Simulation summary

V7W6 intermetallic (R-3m, No. 166); r²SCAN; σ_abs/V for a small spherical nanoparticle in water at λ = 400–700 nm 9.0 μm²/μm³; σ_abs/V for a small spherical nanoparticle in water at λ = 700–1350 nm 3.6 μm²/μm³
PrAl2Si2 (P-3m1); r²SCAN; σ_abs/V for a small spherical nanoparticle in water at λ = 400–700 nm 11 μm²/μm³; σ_abs/V for a small spherical nanoparticle in water at λ = 700–1350 nm 7.1 μm²/μm³
Zr6SbN (R-3); r²SCAN; σ_abs/V for a small spherical nanoparticle in water at λ = 400–700 nm 13 μm²/μm³; σ_abs/V for a small spherical nanoparticle in water at λ = 700–1350 nm 4.7 μm²/μm³
Ni2BaAsP (I4mm, No. 107); r²SCAN; σ_abs/V for a small spherical nanoparticle in water at λ = 400–700 nm 24 μm²/μm³; σ_abs/V for a small spherical nanoparticle in water at λ = 700–1350 nm 13 μm²/μm³
silver gold oxide (Ag4AuO4) (I4/m, No. 87); r²SCAN; σ_abs/V for a small spherical nanoparticle in water at λ = 400–700 nm 9.5 μm²/μm³; σ_abs/V for a small spherical nanoparticle in water at λ = 700–1350 nm 9.6 μm²/μm³
Ca3Mg4Cu2 intermetallic (C2/m, No. 12); r²SCAN; σ_abs/V for a small spherical nanoparticle in water at λ = 400–700 nm 31 μm²/μm³; σ_abs/V for a small spherical nanoparticle in water at λ = 700–1350 nm 3.2 μm²/μm³
W3Mo4Cr intermetallic (P4/mmm, No. 123); r²SCAN; σ_abs/V for a small spherical nanoparticle in water at λ = 400–700 nm 9.5 μm²/μm³; σ_abs/V for a small spherical nanoparticle in water at λ = 700–1350 nm 4.5 μm²/μm³
nickel rhodium zinc germanide (NiRhZnGe) (I-4m2, No. 119); r²SCAN; σ_abs/V for a small spherical nanoparticle in water at λ = 400–700 nm 18 μm²/μm³; σ_abs/V for a small spherical nanoparticle in water at λ = 700–1350 nm 6.6 μm²/μm³
CoPt4Cu2 intermetallic (Cmmm, No. 65); r²SCAN; σ_abs/V for a small spherical nanoparticle in water at λ = 400–700 nm 14 μm²/μm³; σ_abs/V for a small spherical nanoparticle in water at λ = 700–1350 nm 3.1 μm²/μm³
Mg4Pd5Sn6 intermetallic (R3m, No. 160); r²SCAN; σ_abs/V for a small spherical nanoparticle in water at λ = 400–700 nm 30 μm²/μm³; σ_abs/V for a small spherical nanoparticle in water at λ = 700–1350 nm 3.4 μm²/μm³
cesium silver gold chloride (Cs2AgAuCl6) (Fm-3m, No. 225); r2SCAN+rVV10; σ_abs/V for a small spherical nanoparticle in water at λ = 400–700 nm 15 μm²/μm³; σ_abs/V for a small spherical nanoparticle in water at λ = 700–1350 nm 39 μm²/μm³
calcium gold silicide (Ca3Au4Si2) (C2/m, No. 12); r²SCAN; σ_abs/V for a small spherical nanoparticle in water at λ = 400–700 nm 29 μm²/μm³; σ_abs/V for a small spherical nanoparticle in water at λ = 700–1350 nm 5.1 μm²/μm³